Computed values

- CdHgGeSiP4 [I-4]: HSE06 elastic stiffness c44 57.37 GPa, energy of mixing ΔE_mix (reference states: Cd2GeSiP4 and Hg2GeSiP4, both in space group I-4) -0.074 meV per atom, polycrystalline Poisson's ratio ν (Hill average) 0.269, speed of sound (longitudinal, polycrystalline) 5.172 km s⁻¹, polycrystalline shear wave velocity 2.909 km s⁻¹, Debye characteristic temperature from elastic data 345.1 K
- Sr2La2CoTe2O12 [R-3, #148]: r2SCAN elastic stiffness c44 53.38 GPa, polycrystalline Poisson's ratio ν (Hill average) 0.289, speed of sound (longitudinal, polycrystalline) 5.394 km s⁻¹, polycrystalline shear wave velocity 2.937 km s⁻¹, Debye characteristic temperature from elastic data 413.8 K
- LaPtGa2Al [Imm2, #44], (100) facet, 17.0 Å film: PBEsol surface energy σ 1.39 J m-2
- Zn4STe3 [Amm2], neutral Te interstitial, 32-atom cell: DD-RSH-CAM calculated widest band gap in the vicinity of the Fermi level 2.150 eV, calculated HOMO-LUMO gap 2.150 eV
- InTaO4 [C2/m, #12], (001) facet, 6.6 Å film: HSE06 IP 9.07 eV
- K2NaNbSe4 [I-42m], (100) surface, 12.0 Å film: TASK electron affinity χ 3.43 eV
- Rb2TeO2F4 [I4/m, #87], (101) facet, 5.1 Å film: r2SCAN+D4 IP 6.49 eV
- ordered Zr3In0.5Al0.5 [Pm-3, #200], neutral Al antisite on the In site, 32-atom cell, from the pure elements: PBEsol+D3(BJ) energy of formation 0.14 eV
- Ag2MnF6 [C2/m], Hg substituting for Ag, 1 in 6: PBEsol total magnetization of the cell 10 μ_B, maximum atom-resolved spin moment 3.236 μ_B
- Hf2Ti2SSe7 [P3m1], neutral Ti-on-Hf antisite (next to 3 S and 3 Se), 36-atom cell, from the pure elements: optB88-vdW (remark: doubtful: it includes the strain energy of another functional's geometry) energy of formation 0.74 eV
- Ba2FeNbO6 [Fm-3m, #225]: r2SCAN (remark: not the ground state) ΔHf -2.89 eV atom⁻¹
- SrPdSb [I41md, #109], La at the Sr position, 1 in 10: PET-OMat-S (machine-learned potential) energy of substitution -0.68 eV
- Ga4SnSb2Te [I-42m], Se substituting for Te, 1 in 4: HSE06 calculated widest band gap in the vicinity of the Fermi level 0.586 eV, calculated HOMO-LUMO gap 0.586 eV
- kawazulite (Bi2Te2Se), Sc at the Bi position, 1 in 14: mBEEF (remark: doubtful: it includes the strain energy of another functional's geometry) energy of substitution -3.28 eV
- ScCuHfS4 [Imma], As substituting for S (next to 1 Cu, 1 Hf and 2 Sc), 1 in 16: r2SCAN+D3(BJ) energy of substitution 2.93 eV
- Nb3Si2 [P4/mbm, #127], Ir at the Nb position (6-fold site), 1 in 18: r2SCAN energy of substitution 1.28 eV